DFT results

In2O3 in the amorphous phase, In atom (bonded to 6 O; 3.68 Å from the defect) at interstitial H (charge +1; as a hydroxyl; nearest metals In at 2.4 Å, In at 2.7 Å, In at 2.7 Å, In at 2.8 Å and In at 2.8 Å) | DFT-r2SCAN (remark: not checked against measurements; a learned potential made the glass; without the cell's charged background, about 0.2 eV higher per unit of positive charge; with the core hole its sign may differ) | initial-state ΔBE(In 1s) vs. the In mean in the defect-free film: 0.26 eV | change in the atom's initial-state In 1s binding energy on introducing the defect: -0.01 eV
β-Si3N4(0001) surface terminated with 6.0 NH2 and 6.0 NH per nm², band of the symmetric Si-N stretch of N bonded to Hf and two Si (one mode per cell) at the reacting site after the step N-HfCl(NH2)2* + NH3 → N-Hf(NH2)3* + HCl (earlier: HfCl4 binds at N-H and loses Cl as HCl, then NH3 replaces the grafted group's Cl with NH2, releasing HCl (twice)), 1.5 nm² cell | DFT-PBEsol (remark: the product may have lower forms) | average length of the bonds undergoing the stretching vibration: 1.702 angstrom
bare Ta(110), Si atom (in C3H9Si; bonded to 3 C, and to 3 Ta of the surface) of the adsorbed product of the step SiHMe3 → SiMe3* + H*, coverage 0.81 per nm² | RPBE ΔSCF on r²SCAN+rVV10 geometries (remark: its lab check passed, but had no case like this; the product may have lower forms) | Si 2p3/2 binding energy (referenced to the Fermi level, calibrated to one measured line): 99.85 eV
gallium zinc oxide (amorphous, 1 Ga per 2 Zn), O atom (bonded to 4 Zn; 3.04 Å from the defect) at an O vacancy (charge 0; the missing O was bonded to 1 Ga and 3 Zn; nearest metals Zn at 1.4 Å, Ga at 1.7 Å, Zn at 2.5 Å, Zn at 2.7 Å and Zn at 2.8 Å) | LAK on r²SCAN geometries (remark: such values missed their lab check; a learned potential made the glass) | oxygen-17 quadrupolar coupling C_Q: 3.76 MHz
reaction 1/2 [RuCl2(CO)3]2(g) + H2O(g) → Ru(s) + CO2(g) + 2 CO(g) + 2 HCl(g) | optB88-vdW//rev-vdW-DF2 (remark: this method missed its lab check, putting depositions too far uphill) | electronic reaction energy ΔEr: 2.51 eV | free energy of reaction, ΔGr, at 200 °C and a partial pressure of 1 bar for each gas: -0.10 eV | free energy of reaction, ΔGr, at 300 °C and a partial pressure of 1 bar for each gas: -0.58 eV | free energy of reaction, ΔGr, at 400 °C and a partial pressure of 1 bar for each gas: -1.05 eV
unsupported (101) nanosheet comprising 6 cationic layers of t-HfO2 (P42/nmc), indexed on a 3.6 × 3.6 × 5.2 Å cell, bare, doped with 2 Sm for Hf and 1 O vacancy per 45 Å² cell, dopants in the outermost cation layer | r²SCAN+rVV10 (remark: not checked against measurements; the doped film is only metastable) | layer-resolved mean bond-vector change on doping, cation layer 1 from the dopant side: 0.42 angstrom | layer-resolved mean bond-vector change on doping, cation layer 2 from the dopant side: 0.43 angstrom | layer-resolved mean bond-vector change on doping, cation layer 3 from the dopant side: 0.11 angstrom | layer-resolved mean bond-vector change on doping, cation layer 4 from the dopant side: 0.04 angstrom | layer-resolved mean bond-vector change on doping, cation layer 5 from the dopant side: 0.01 angstrom | layer-resolved mean bond-vector change on doping, cation layer 6 from the dopant side: 0.01 angstrom
C2H4/monolayer WSe2, freestanding, coverage 0.66 per nm², intact | r²SCAN+rVV10 | minimum nonbonded C(ads)···Se(surf) distance: 3.60 angstrom | largest Δr(C–H) upon adsorption: 0.002 angstrom | largest C-C bond length change upon adsorption: 0.001 angstrom
germanium (space group Fd-3m), interstitial Ti at the perfect screw dislocation, Burgers vector 1/2⟨110⟩, line along ⟨110⟩, core structure: glide set, reconstructed with a double period, one defect per 16.1 Å of line | DFT-r2SCAN (remark: this method missed its lab check in Si; the core shifts or is rebuilt, so it depends on the defects' spacing) | binding energy to the dislocation (positive = attractive) at a Fermi level 0.05 eV above the VBM: 1.01 eV | binding energy to the dislocation (positive = attractive) at a Fermi level 0.15 eV above the VBM: 1.17 eV
fully NH-covered TiN(111), with NH on the N sites that continue the bulk lattice, Hf atom (bonded to 4 O, and to 3 N of the surface) of intact adsorbed Hf(OMe)4, coverage 1.08 per nm² | PBEsol ΔSCF on r²SCAN+rVV10 geometries (remark: its lab check passed, but had no case like this; an idealized termination; its calibration, in a metal, may not carry over; less sure for a transition metal in a compound) | Hf 4f7/2 binding energy (referenced to the Fermi level, calibrated to one measured line): 15.54 eV
aq. reaction producing HCl + SiH(OSiH3)3 from HOCl + SiH(SiH3)(OSiH3)2, undissociated molecules at 1 mol/L in pure water, no explicit solvent | ωB97M-V/SMD//B3LYP-D4 (remark: checked against only a few measurements) | Gibbs free energy of reaction at 25 °C: -467.6 kJ mol⁻¹ | ΔrE (electronic): -475.6 kJ mol⁻¹
monoanion [Cu(C8H4O4)(H2O)2]⁻ in water solution, T-shaped, singlet, ligand bound by 1 carboxyl O; ligand, in any protonation state: phthalate | B3LYP-D4/C-PCM with no outer waters | highest harmonic vibrational frequency: 3818 cm⁻¹
single Ca atom on free-standing ML 1H-MoTe2 with one empty Te column, at the transition state for passing through | r²SCAN+rVV10 | energy required to deform the sheet: 2.04 eV